Q: What does DFT (r2SCAN) give for an O atom (bonded to 3 Ga and 1 Zn; 2.83 Å from the defect) at an O vacancy with one H 2.1 Å away (charge -1; as H on metal; the missing O was bonded to 3 Ga; the metals nearest to the vacant site are Ga at 1.5 Å, Ga at 1.7 Å, Ga at 2.5 Å, Ga at 3.5 Å and Zn at 3.5 Å) in gallium zinc oxide (amorphous, 5 Ga per 1 Zn) (remark: not checked against measurements; a learned potential made the glass; metals trap two of the electrons; without the cell's charged background, about 0.2 eV higher per unit of positive charge; with the core hole its sign may differ)?
A: The initial-state O 1s core-level binding energy shift relative to the O average in the defect-free film is 0.02 eV and the defect-induced initial-state shift in the O 1s binding energy of the same atom is -0.27 eV.

Q: What does DFT (r2SCAN) give for an O atom (bonded to 3 In; 3.48 Å from the defect) at interstitial H (charge +1; as a hydroxyl; nearest metals Zn at 2.4 Å, In at 2.7 Å, In at 2.8 Å, In at 3.0 Å and In at 3.5 Å) in indium zinc oxide (amorphous, 5 In per 1 Zn) (remark: not checked against measurements; a learned potential made the glass; without the cell's charged background, about 0.2 eV higher per unit of positive charge; with the core hole its sign may differ)?
A: The initial-state O 1s core-level binding energy shift relative to the O average in the defect-free film is -0.72 eV and the defect-induced initial-state shift in the O 1s binding energy of the same atom is -0.32 eV.

Q: What does DFT (r2SCAN) give for an O atom (bonded to 1 In, 1 Ga and 1 Zn; to 1 In, 2 Ga and 1 Zn without the defect; 2.78 Å from the defect) at an O vacancy (charge 0; the missing O was bonded to 1 Ga and 3 Zn; nearest metals Zn at 1.2 Å, Ga at 1.4 Å, Zn at 3.0 Å, Zn at 3.2 Å and Ga at 3.2 Å) in amorphous In-Ga-Zn-O (In:Ga:Zn = 1:3:2) (remark: not checked against measurements; a learned potential made the glass; includes a lasting rearrangement of the glass; with the core hole its sign may differ)?
A: The initial-state O 1s core-level binding energy shift relative to the O average in the defect-free film is -0.52 eV and the defect-induced initial-state shift in the O 1s binding energy of the same atom is -0.20 eV.

Task: estimate the DFT (r2SCAN) result for an O atom (bonded to 2 In and 1 Ga; 3.85 Å from the defect) at two interstitial H from a split H2 (charge 0; as one H on metal and a hydroxyl; the metals nearest to either H are In at 1.8 Å, Ga at 2.3 Å, In at 2.7 Å, In at 2.7 Å and In at 2.8 Å) in indium gallium oxide (amorphous, 1 In per 1 Ga) (remark: not checked against measurements; a learned potential made the glass; with the core hole its sign may differ).
Answer: initial-state O 1s core-level binding energy shift relative to the O average in the defect-free film -0.46 eV and defect-induced initial-state shift in the O 1s binding energy of the same atom -0.10 eV

Q: What does DFT (r2SCAN) give for an O atom (bonded to 1 In, 1 Ga and 1 Zn; to 1 In, 2 Ga and 1 Zn without the defect; 2.37 Å from the defect) at an O vacancy (charge +2; the missing O was bonded to 2 In, 1 Ga and 1 Zn; nearest metals Zn at 2.2 Å, Ga at 2.3 Å, In at 2.5 Å, In at 2.5 Å and Ga at 3.2 Å) in amorphous In-Ga-Zn-O (In:Ga:Zn = 4:1:1) (remark: not checked against measurements; a learned potential made the glass; includes a lasting rearrangement of the glass; without the cell's charged background, about 0.2 eV higher per unit of positive charge; with the core hole its sign may differ)?
A: The initial-state O 1s core-level binding energy shift relative to the O average in the defect-free film is 0.24 eV and the defect-induced initial-state shift in the O 1s binding energy of the same atom is -0.28 eV.

Q: What does DFT (r2SCAN) give for an O atom (bonded to 3 In and 1 Zn; 2.96 Å from the defect) at an O vacancy holding one H (charge -1; as H on metal; the missing O was bonded to 2 In and 2 Zn; nearest metals Zn at 1.5 Å, In at 1.7 Å, Zn at 2.1 Å, In at 2.5 Å and In at 3.5 Å) in amorphous In-Ga-Zn oxide (In:Ga:Zn = 2:1:3) (remark: not checked against measurements; a learned potential made the glass; it may ionize in a larger cell; metals trap two of the electrons, and in HSE06 such forms are almost never as stable as charge +1; without the cell's charged background, about 0.2 eV higher per unit of positive charge; with the core hole its sign may differ)?
A: The initial-state O 1s core-level binding energy shift relative to the O average in the defect-free film is -0.41 eV and the defect-induced initial-state shift in the O 1s binding energy of the same atom is -0.05 eV.

Q: What does DFT (r2SCAN) give for an O atom (bonded to 1 In and 2 Ga; 3.41 Å from the defect) at an O vacancy (charge 0; the missing O was bonded to 2 In and 1 Ga; nearest metals In at 1.6 Å, Ga at 1.8 Å, In at 2.7 Å, Ga at 3.0 Å and Ga at 3.3 Å) in indium gallium oxide (amorphous, 1 In per 2 Ga) (remark: not checked against measurements; a learned potential made the glass; with the core hole its sign may differ)?
A: The initial-state O 1s core-level binding energy shift relative to the O average in the defect-free film is -0.53 eV and the defect-induced initial-state shift in the O 1s binding energy of the same atom is -0.30 eV.

Task: estimate the DFT (r2SCAN) result for an O atom (bonded to 1 Ga and 2 Zn; 3.57 Å from the defect) at an O vacancy holding one H (charge +1; as H on metal; the missing O was bonded to 2 Ga and 1 Zn; nearest metals Ga at 1.5 Å, Ga at 2.1 Å, Zn at 2.3 Å, Ga at 3.3 Å and Ga at 3.4 Å) in amorphous Ga-Zn oxide (Ga:Zn = 1:1) (remark: not checked against measurements; a learned potential made the glass; without the cell's charged background, about 0.2 eV higher per unit of positive charge; with the core hole its sign may differ).
Answer: initial-state O 1s core-level binding energy shift relative to the O average in the defect-free film -0.31 eV and defect-induced initial-state shift in the O 1s binding energy of the same atom -0.18 eV